* amorphous SiO2 with 4.1 OH per 100 Å² of surface, reaction O-H* + Ru(tmm)(CO)3 → O-Ru(CO)3(tmm·H)* (Ru(tmm)(CO)3 = tricarbonyl(trimethylenemethane)ruthenium) at a full inhibitor layer of (dimethylamino)dimethyl(octyl)silane (bound by SiMe2(nOct)(NMe2) + H* → SiC10H23* + C2H7N; 2.8 per nm²), A = 1.45 nm², P = 10 Pa: transition-state theory on r2SCAN+rVV10 (remark: not checked against measurements; from a constrained structure, not a true saddle; one patch of a glass that a learned potential made; the slab has a lower form; with estimated vibrations) Arrhenius activation energy of the reaction from the adsorbed state at 250 °C 4.01 eV, log10 of the pre-exponential factor for the reaction from the adsorbed state in s⁻¹ at 250 °C 11.9, log k (base 10, k in s⁻¹) for the surface reaction from the adsorbed state at 250 °C -26.7, log10 of the reaction probability per surface collision at 250 °C -38.1
* clean TiN(100), bis(ethylcyclopentadienyl)ruthenium adsorbed on a full inhibitor layer of butanoic acid (bound by nPrCOOH → C4H7O2* + ½ H2; 5.6 per nm²), A = 1.78 nm², P = 10 Pa: transition-state theory on optB88-vdW//r2SCAN+rVV10 (remark: not checked against measurements; with estimated vibrations) log10 of the equilibrium fractional coverage by the intact molecule at 250 °C, ignoring reactions -7.5
* amorphous Si3N4 with surface densities of 4.3 NH2 and 4.3 NH per nm², reaction N-H* + HfCl4 → N-HfCl3* + HCl at a full inhibitor layer of pinacolborane (bound by HBpin + H* → BC6H12O2* + H2; 1.7 per nm²), cell footprint 1.16 nm²: optB88-vdW//r2SCAN+rVV10 (remark: not checked against measurements; its edge-sharing tetrahedra may be unusually reactive; one patch of a glass that a learned potential made; the slab has a lower form) final-state energy with products adsorbed, relative to reactants at infinite separation -0.75 eV
* Ru(0001)-(2×2)-O (0.25 ML, hcp sites), reaction Hf(MeCp)2Me(OMe) → Hf(MeCp)2Me* + OMe* (Hf(MeCp)2Me(OMe) = methoxo(methyl)bis(methylcyclopentadienyl)hafnium), cell footprint 1.01 nm²: r2SCAN+rVV10 (remark: this method missed its lab check on barriers; a lower path may exist; crowded by its periodic images) surface reaction barrier starting from the adsorbed state 0.63 eV, apparent activation energy relative to the separated reactants -1.29 eV
* amorphous HfO2 with 6.7 OH per nm², reaction O-H* + Hf(NEtMe)4 → O-Hf(NEtMe)3* + HNEtMe (Hf(NEtMe)4 = tetrakis(ethylmethylamido)hafnium), 1.19 nm² cell, gas at 10 Pa: transition-state theory on optB88-vdW//r2SCAN+rVV10 (remark: r2SCAN+rVV10 missed its lab check on sticking probabilities; an upper limit; crowded by its periodic images; includes a rearrangement of the surface; one patch of a glass that a learned potential made) log k (base 10, k in s⁻¹) for the surface reaction from the adsorbed state at 250 °C 12.4
* wurtzite-structure (B4) CoO(0001) with 5.7 bridging OH per nm², standing in for the native oxide of cobalt, reaction O-H* + Mo(C6H6)2 → O-Mo(C6H6)(C6H6·H)*, A = 1.40 nm², P = 10 Pa: transition-state theory on optB88-vdW//r2SCAN+rVV10 (remark: r2SCAN+rVV10 missed its lab check on sticking probabilities; a lower path may exist; this method nearly closes the oxide's gap; with estimated vibrations) log k (base 10, k in s⁻¹) for the surface reaction from the adsorbed state at 250 °C -1.3
* bare Cu(111), reaction Ru(chd)(CO)3 → Ru(CO)3* + chd* (Ru(chd)(CO)3 = tricarbonyl(1,3-cyclohexadiene)ruthenium) at a full inhibitor layer of acetylacetone (enol) (bound by Hacac → C5H7O2* + ½ H2; 2.7 per nm²), less one molecule per cell,, 1.48 nm² cell: rev-vdW-DF2//r2SCAN+rVV10 (remark: not checked against measurements; the inhibitors move aside, over an unknown barrier) final-state energy with products adsorbed, relative to reactants at infinite separation -0.60 eV
* OH-terminated disordered RuO2 layer on Ru(0001) at 3.8 OH/nm², modelling native ruthenium oxide, reaction Ru(EtCp)2 → Ru(EtCp)* + EtCp* (Ru(EtCp)2 = bis(ethylcyclopentadienyl)ruthenium), cell footprint 1.57 nm²: optB88-vdW//r2SCAN+rVV10 (remark: r2SCAN+rVV10 missed its lab check on barriers; a lower path may exist; its electronic state is in doubt; one patch of a glass that a learned potential made; the saddle covers only part of the step) surface reaction barrier starting from the adsorbed state 1.54 eV, apparent activation energy relative to the separated reactants 0.23 eV
* W (110), bare, reaction [C4H9S]* + TaCl5 → Cl* + [C4H9S]TaCl4 at a full inhibitor layer of butanethiol (bound by BuSH → C4H9S* + ½ H2; 6.1 per nm²), less one molecule per cell,, A = 1.48 nm², P = 10 Pa: transition-state theory on r2SCAN+rVV10 (remark: not checked against measurements; from a constrained structure, not a true saddle; other bonds change too; the reference layer relaxed to a lower form; the top may be a constrained point on the way into the layer; with estimated vibrations) log10 of the reaction probability per surface collision at 400 °C -7.1
* Mo (110), bare, reaction MoO2Cl2 → MoO2Cl2* (between the inhibitors) at a full inhibitor layer of CF3C2H4SH (bound by CF3C2H4SH → C3H4SF3* + ½ H2; 5.9 per nm²), A = 1.54 nm², P = 10 Pa: transition-state theory on rev-vdW-DF2//r2SCAN+rVV10 (remark: not checked against measurements; from a constrained structure, not a true saddle; its electronic state is in doubt; other bonds change too; the inhibitors move aside, over an unknown barrier; the top may be a constrained point on the way into the layer; with estimated vibrations) base-10 logarithm of the per-site net rate in s⁻¹ at 250 °C, assuming no competing reactions -32.7, base-10 logarithm of the per-site net rate in s⁻¹ at 400 °C, assuming no competing reactions -25.5, base-10 logarithm of the per-site net rate in s⁻¹ at 550 °C, assuming no competing reactions -20.9
* 4H-SiC(0001), with one OH on each top Si atom, reaction O-H* + RuCp2 → O-Ru(C5H5)* + CpH (RuCp2 = bis(cyclopentadienyl)ruthenium), 0.98 nm² cell: HSE06-D3(BJ)//r2SCAN+rVV10 (remark: not checked against measurements; on the hexagonally stacked one of this polytype's two terraces) final-state energy with products adsorbed, relative to reactants at infinite separation 1.19 eV, reaction energy from the separated reactants to the separated products 1.61 eV, energy of desorption of the volatile product 0.41 eV
* Si(100)-(2×1):NH2,H (one pair per dimer, NH2 confined to one side of the dimer row), reaction N-H* + Ru(EtCp)2 → N-Ru(EtCp)* + EtCpH (Ru(EtCp)2 = bis(ethylcyclopentadienyl)ruthenium) at a full inhibitor layer of butanethiol (bound by BuSH + NH2* → C4H9S* + NH3; 3.4 per nm²), less one molecule per cell,, A = 1.18 nm², P = 10 Pa: transition-state theory on optB88-vdW//r2SCAN+rVV10 (remark: not checked against measurements; crowded by its periodic images; with estimated vibrations) base-10 logarithm of the per-site net rate in s⁻¹ at 150 °C, assuming no competing reactions -28.0, base-10 logarithm of the per-site net rate in s⁻¹ at 250 °C, assuming no competing reactions -21.8, base-10 logarithm of the per-site net rate in s⁻¹ at 350 °C, assuming no competing reactions -18.8